HSE06 hybrid DFT run on Si hopping along Si³⁺-O-Si⁴⁺ at a Si(110)/SiO2 interface, model D (across 7: Si-O-Si 127°) at -3.0% strain finished: formation energy relative to the atom in crystalline Si = 4.70 eV, energy change in the hop = -0.528 eV, migration barrier = 0 eV
PET-MAD (a learned potential) run on Ge migration along Si³⁺-O-Si⁴⁺ at the Si(110)/SiO2 interface under -0.1% strain (model A, across site 13, Si-O-Si angle 142°) finished: formation energy relative to the atom in crystalline Si = 3.70 eV, migration barrier = 0.484 eV